DFT (r2SCAN) run on LaIr₅ in P6/mmm finished: net spin moment = 0.0 μB/atom
DFT-PBE run on L21 ScCu₂In finished: net spin moment = 0.0 μB/atom
DFT (r2SCAN) run on ScMnCo in Imma finished: net spin moment = 1.2 μB/atom
DFT-PBE run on P2O3 in P21/m finished: net spin moment = 0.0 μB/atom
HSEsol run on Li₃TaSe₄ in I4̄2m finished: net spin moment = 0.0 μB/atom
DFT (r2SCAN) run on Cs₂TlBiI₆ in Fm3̄m finished: net spin moment = 0.0 μB/atom
r²SCAN+rVV10 run on Cs7Sn4I3 in P-43m finished: net spin moment = 0.0 μB/atom
DFT (r2SCAN) run on vacancy-ordered double perovskite Cs₂PtBr₆ in Fm3̄m finished: net spin moment = 0.0 μB/atom
DFT-PBE run on La₅Sb₃ in P6₃/mcm finished: net spin moment = 0.0 μB/atom
DFT (r2SCAN) run on ZnCo2S4 in Fd-3m finished: net spin moment = 0.0 μB/atom
DFT (r2SCAN) run on K₂NaAuO₂ in Ibam finished: net spin moment = 0.0 μB/atom
DFT (r2SCAN) run on Ba₅Mn₆C₂P₆ in Cm finished: net spin moment = 0.0 μB/atom
DFT (r2SCAN) run on Na₃Pd₃Hg₂ in I4̄2d finished: net spin moment = 0.0 μB/atom
r²SCANh run on CrMoO3 in R-3 finished: net spin moment = 0.0 μB/atom
r²SCAN+rVV10 run on kieserite-type ZnSeO₄·H₂O finished: net spin moment = 0.0 μB/atom
DFT-PBE run on Hf₄Os₇Ge₆ in Im3̄m finished: net spin moment = 0.0 μB/atom
DFT (r2SCAN) run on Hf3Zr2CoSn3 in P63/mcm finished: net spin moment = 0.1 μB/atom
DFT (r2SCAN) run on VW₂ReB₄ in Pmm2 finished: net spin moment = 0.0 μB/atom
DFT (r2SCAN) run on Fe3CrO6 in Cm finished: net spin moment = 0.2 μB/atom
r²SCAN+rVV10 run on LaNdSiS in I4̄m2 (remark: 4f moments left out) finished: net spin moment = 0.0 μB/atom
DFT (r2SCAN) run on Sc₃Ni₉In₄ in Pm3̄m finished: net spin moment = 0.0 μB/atom
r²SCAN+U run on Fe₂VO₅ in C2/c finished: net spin moment = 0.0 μB/atom
DFT (r2SCAN) run on Ag₃F₈ in P2₁/c finished: net spin moment = 0.0 μB/atom
DFT (r2SCAN) run on Ba₂CuPdO₄ in Amm2 finished: net spin moment = 0.0 μB/atom
HSEsol run on RbLaHf₂O₆ in Amm2 finished: net spin moment = 0.0 μB/atom
r²SCAN+rVV10 run on Rb₂SnO₃ in Cmcm finished: net spin moment = 0.0 μB/atom
DFT (r2SCAN) run on perovskite KZnF₃ finished: net spin moment = 0.0 μB/atom
DFT-PBE run on Fe₃Pt in Fm3̄m finished: net spin moment = 2.2 μB/atom [measured: Fe3Pt (Cu3Au type, Pm-3m): saturation moment per atom 2.24 μB (0 K, ordered state)]
hybrid DFT (HSE06) run on strontianite (SrCO3) in Pnma finished: net spin moment = 0.0 μB/atom
DFT-PBE run on HgMoO₄ in C2/c finished: net spin moment = 0.0 μB/atom
DFT (r2SCAN) run on Eu₂AlSiO₆ in C2 finished: net spin moment = 0.0 μB/atom
r²SCAN+rVV10 run on PbB₂O₃F₂ in P2₁ finished: net spin moment = 0.0 μB/atom